Calculated properties

[optB88-vdW] orthorhombic Nb2Ta3N5 in Amm2: density of states within about 0.2 eV of the Fermi level = 0.065 states/eV per atom
[PBE] trigonal Sn2Ge3Pb3 in P3m1 (remark: doubtful): density of states within about 0.2 eV of the Fermi level = 0.294 states/eV per atom
[PBEsol] monoclinic Ti2W3 in C2/m: density of states within about 0.2 eV of the Fermi level = 1.089 states/eV per atom
[PBE+D3(BJ)] Janus PtSSe (remark: doubtful): density of states within about 0.2 eV of the Fermi level = 0.148 states/eV per atom
[PBE] Hf2N in P42/mnm, +1% biaxial strain in the (001) plane: density of states within about 0.2 eV of the Fermi level = 0.410 states/eV per atom
[r2SCAN] tetragonal TaSbS5 in I4mm: density of states within about 0.2 eV of the Fermi level = 0.437 states/eV per atom
[optB88-vdW] orthorhombic CrNbZrN3 in Imm2, with the lattice vectors of TaNbCrN3: density of states within about 0.2 eV of the Fermi level = 0.465 states/eV per atom, spin polarisation near the Fermi level = 12.54 %, largest spin moment on one atom = 2.194 μB
[r2SCAN] ScNbH2 in Pmmm, +2.4% biaxial strain in the (100) plane: density of states within about 0.2 eV of the Fermi level = 0.382 states/eV per atom
[PBEsol] Au3CdPb in P3m1, -1.5% uniaxial strain along [11-20], other dimensions held: density of states within about 0.2 eV of the Fermi level = 0.288 states/eV per atom, energy relative to the unstrained cell = 1.984 meV/atom, uniaxial stress, positive in tension = -1.802 GPa
[r2SCAN] orthorhombic ZrHf3N4 in Imm2, uniaxial strain ε = +2% along [010]: density of states within about 0.2 eV of the Fermi level = 0.256 states/eV per atom, energy relative to the unstrained cell = 7.399 meV/atom, uniaxial stress, positive in tension = 10.21 GPa
[revPBE] tetragonal Nb2CaBaO6 in P4/mmm, biaxially strained by -4.5% in the (001) plane, cell otherwise fixed (remark: doubtful): density of states within about 0.2 eV of the Fermi level = 0.239 states/eV per atom
[rVV10] TiMoTe4 in P-6m2, -1.2% biaxial strain in the (0001) plane: density of states within about 0.2 eV of the Fermi level = 0.341 states/eV per atom, energy relative to the unstrained cell = 3.006 meV/atom, mean in-plane stress, positive in tension = -1.290 GPa
[revPBE+D3(BJ)] tetragonal LaC2 in I4/mmm, under 4 GPa pressure: density of states within about 0.2 eV of the Fermi level = 0.330 states/eV per atom, mean Fermi velocity = 7.400 10⁵ m/s
[PBE] tetragonal SnPbCu2Te4 in I-4, +2.4% isotropic strain within the (100) plane: density of states within about 0.2 eV of the Fermi level = 0.464 states/eV per atom
[LDA] rhombohedral TiZrS4 in R-3m: density of states within about 0.2 eV of the Fermi level = 0.452 states/eV per atom
[PBE+D3(BJ)] cubic CuCl2 in Fm-3m: density of states within about 0.2 eV of the Fermi level = 1.562 states/eV per atom, mean Fermi velocity = 1.708 10⁵ m/s, energy relative to the P21/c structure = 395.3 meV/atom
[PBEsol] CsCl-type AlNi: density of states within about 0.2 eV of the Fermi level = 0.410 states/eV per atom, mean Fermi velocity = 7.421 10⁵ m/s
[PBE] monoclinic TiZr2HfSi4 in Pm, +2% isotropic strain within the (001) plane: density of states within about 0.2 eV of the Fermi level = 0.285 states/eV per atom, energy relative to the unstrained cell = 10.65 meV/atom, mean in-plane stress, positive in tension = 5.018 GPa
[LDA] rhombohedral HgGeO3 in R32, under 3 GPa pressure (remark: doubtful): density of states within about 0.2 eV of the Fermi level = 0.032 states/eV per atom
[LDA] cubic WCaO3 in Pm-3m: density of states within about 0.2 eV of the Fermi level = 0.327 states/eV per atom
[optB88-vdW] rhombohedral SnSSe in R3m: density of states within about 0.2 eV of the Fermi level = 0.408 states/eV per atom, mean Fermi velocity = 5.420 10⁵ m/s
[PW91] monoclinic Ta2F in C2/m: density of states within about 0.2 eV of the Fermi level = 0.651 states/eV per atom, mean Fermi velocity = 4.749 10⁵ m/s
[AM05] hexagonal BN in P-6m2: density of states within about 0.2 eV of the Fermi level = 0.210 states/eV per atom, mean Fermi velocity = 8.840 10⁵ m/s, energy relative to the wurtzite structure = 2450 meV/atom
[LDA] orthorhombic NiPdFe in Imm2, -3% [010] uniaxial strain, lateral dimensions fixed: density of states within about 0.2 eV of the Fermi level = 0.720 states/eV per atom, mean Fermi velocity = 3.692 10⁵ m/s, spin polarisation near the Fermi level = -51.45 %, largest spin moment on one atom = 2.819 μB
[PBE] monoclinic TiZrSi2 in P21/m, +0.5% isotropic strain within the (010) plane: density of states within about 0.2 eV of the Fermi level = 0.320 states/eV per atom, energy relative to the unstrained cell = 0.649 meV/atom, mean in-plane stress, positive in tension = 1.295 GPa
[LDA+SOC] hexagonal MoTaSe2Te2 in P-6m2: density of states within about 0.2 eV of the Fermi level = 0.524 states/eV per atom
[rSCAN] Ti4CdSnC2 in P-6m2, +2.4% biaxial strain in the (0001) plane: density of states within about 0.2 eV of the Fermi level = 0.361 states/eV per atom
[PBE] α-MoSi2 in I4/mmm, under 12 GPa pressure: density of states within about 0.2 eV of the Fermi level = 0.084 states/eV per atom
[RPBE] trigonal HfPbAu2O4 in P-3m1, with the lattice vectors of Ag2PbHfO4 (remark: doubtful): density of states within about 0.2 eV of the Fermi level = 0.182 states/eV per atom
[PBEsol] hexagonal PtCo2Fe in P-6m2, with the lattice vectors of FeCo2Ni (remark: doubtful): density of states within about 0.2 eV of the Fermi level = 1.422 states/eV per atom
[PBEsol] α-Hf: density of states within about 0.2 eV of the Fermi level = 0.814 states/eV per atom, mean Fermi velocity = 3.785 10⁵ m/s
[PBEsol+SOC] Ni3Sb in P63/mmc, +1% biaxial strain in the (0001) plane: density of states within about 0.2 eV of the Fermi level = 0.813 states/eV per atom